Sr2CaS3 (space group P-3m1) by r2SCAN+rVV10 → r.m.s. amplitude of thermal vibration of Sr along the c-axis at T = 298 K 0.089 Å, root-mean-square displacement of strontium perpendicular to the c axis at 298 K 0.088 Å, r.m.s. amplitude of thermal vibration of Ca along the c-axis at T = 298 K 0.090 Å, root-mean-square displacement of calcium perpendicular to the c axis at 298 K 0.094 Å, r.m.s. amplitude of thermal vibration of S along the c-axis at T = 298 K 0.090 Å, root-mean-square displacement of sulfur perpendicular to the c axis at 298 K 0.090 Å
B-type scandium oxide by r²SCAN → √⟨u_a²⟩ of Sc at 298 K 0.072 Å, r.m.s. amplitude of vibration of scandium parallel to the b axis at 298 K 0.062 Å, r.m.s. amplitude of thermal vibration of Sc along the c-axis at T = 298 K 0.066 Å, √⟨u_a²⟩ of O at 298 K 0.081 Å, r.m.s. amplitude of vibration of oxygen parallel to the b axis at 298 K 0.073 Å, r.m.s. amplitude of thermal vibration of O along the c-axis at T = 298 K 0.072 Å
AgF₇Y₂ (space group R3̄m) by r²SCAN → r.m.s. amplitude of thermal vibration of Ag along the c-axis at T = 298 K 0.116 Å, root-mean-square displacement of silver perpendicular to the c axis at 298 K 0.128 Å, r.m.s. amplitude of thermal vibration of Y along the c-axis at T = 298 K 0.090 Å, root-mean-square displacement of yttrium perpendicular to the c axis at 298 K 0.076 Å, r.m.s. amplitude of thermal vibration of F along the c-axis at T = 298 K 0.130 Å, root-mean-square displacement of fluorine perpendicular to the c axis at 298 K 0.124 Å
CuF₅Sc (space group C2/c) by r²SCAN → √⟨u_a²⟩ of Cu at 298 K 0.076 Å, r.m.s. amplitude of vibration of copper parallel to the b axis at 298 K 0.106 Å, r.m.s. amplitude of thermal vibration of Cu along the c-axis at T = 298 K 0.087 Å, √⟨u_a²⟩ of Sc at 298 K 0.072 Å, r.m.s. amplitude of vibration of scandium parallel to the b axis at 298 K 0.083 Å, r.m.s. amplitude of thermal vibration of Sc along the c-axis at T = 298 K 0.077 Å